InGaO3 (0001) contacted by Hf3AlN (001) by r2SCAN+rVV10 with HSE06 band edges (remark: this method failed a lab check: a barrier's change between two metals on one substrate) -> barrier height Φ_Bn -0.587 eV, barrier height Φ_Bp 3.88 eV
monolayer ZrNCl on Al(111) by r2SCAN+rVV10 with HSE06 band edges (remark: this method failed a lab check: a barrier's change between two contacts, against spectra) -> barrier height Φ_Bn 0.196 eV, barrier height Φ_Bp 2.69 eV
1L MoSSe (S side down) contacted by Sc (0001) by r2SCAN+rVV10 with HSE06 band edges (remark: the sheet didn't stay whole; this method failed a lab check: a barrier's change between two contacts, against spectra) -> barrier height Φ_Bn 0.642 eV, barrier height Φ_Bp 1.31 eV
Er3Si5/BeTe (110) Schottky contact by r2SCAN with HSE06 band edges (remark: this method failed a lab check: a barrier's change between two contacts on one III–V crystal; this method failed a lab check: a barrier's change between two nitrides or other such compounds on Si or Ge; 4f levels left out) -> barrier height Φ_Bn 1.74 eV, barrier height Φ_Bp 0.670 eV
CaF2 (111) contacted by Nb2Se3 (10-1) by r2SCAN+rVV10 with HSE06 band edges (remark: this method failed a lab check: a barrier's change between two metals on one substrate) -> barrier height Φ_Bn 3.87 eV, barrier height Φ_Bp 5.62 eV
CdTe (110) contacted by Ti5Si4 (101) by r2SCAN+rVV10 with HSE06 band edges (remark: this method failed a lab check: a barrier's change between two metals on one substrate) -> barrier height Φ_Bn -0.0844 eV, barrier height Φ_Bp 1.38 eV
Cmcm ZrSi2(010) on P63mc CdSe(11-20) by r2SCAN+rVV10 with HSE06 band edges (remark: this method failed a lab check: a barrier's change between two metals on one substrate) -> barrier height Φ_Bn -0.0986 eV, barrier height Φ_Bp 1.56 eV
Os/ZnTe (001) Schottky contact by r2SCAN with HSE06 band edges (remark: this method failed a lab check: a barrier's change between two contacts on one III–V crystal; this method failed a lab check: a barrier's change between two nitrides or other such compounds on Si or Ge) -> barrier height Φ_Bn 1.60 eV, barrier height Φ_Bp 0.359 eV
Im-3m Fe(100) on P213 RuSi(100), fit 2 by r2SCAN+rVV10 with HSE06 band edges (remark: this method failed a lab check: a barrier's change between two metals on one substrate) -> barrier height Φ_Bn 0.450 eV, barrier height Φ_Bp 0.247 eV
Fm-3m ZrN(100) on Immm K2PtS2(001) by r2SCAN+rVV10 with HSE06 band edges (remark: this method failed a lab check: a barrier's change between two metals on one substrate) -> barrier height Φ_Bn 0.370 eV, barrier height Φ_Bp 2.03 eV
CdAs2O6 (10-10) contacted by Ni3Si (100), fit 2 by r2SCAN+rVV10 with HSE06 band edges (remark: this method failed a lab check: a barrier's change between two metals on one substrate) -> barrier height Φ_Bn 0.372 eV, barrier height Φ_Bp 3.85 eV
Pt/ZnTe (110) Schottky contact by r2SCAN with HSE06 band edges (remark: this method failed a lab check: a barrier's change between two contacts on one III–V crystal; this method failed a lab check: a barrier's change between two nitrides or other such compounds on Si or Ge) -> barrier height Φ_Bn 1.33 eV, barrier height Φ_Bp 0.634 eV
1L WSSe (S side down) contacted by Tl (0001) by r2SCAN+rVV10 with HSE06 band edges (remark: this method failed a lab check: a barrier's change between two contacts, against spectra) -> barrier height Φ_Bn 0.208 eV, barrier height Φ_Bp 1.72 eV
InP (110) contacted by A15 W (110) by r2SCAN+rVV10 with HSE06 band edges (remark: this method failed a lab check: a barrier's change between two metals on one substrate) -> barrier height Φ_Bn 0.644 eV, barrier height Φ_Bp 0.738 eV
TiNiSn (110) contacted by TiN (100), fit 2 by r2SCAN+rVV10 with HSE06 band edges (remark: this method failed a lab check: a barrier's change between two metals on one substrate) -> barrier height Φ_Bn 0.190 eV, barrier height Φ_Bp 0.405 eV
NbBO4 (110) contacted by Ag (110) by r2SCAN+rVV10 with HSE06 band edges (remark: this method failed a lab check: a barrier's change between two metals on one substrate) -> barrier height Φ_Bn 0.383 eV, barrier height Φ_Bp 3.92 eV